DFT results

Calculations on tellurium substituting for bismuth in Bi4Si3O12 [I-43d, #220] (substituted fraction x = 1/8) with r²SCAN (remark: doubtful: the result may have an error that comes from the set-up or the analysis) yield a maximum site-projected spin moment of 0.217 μ_B.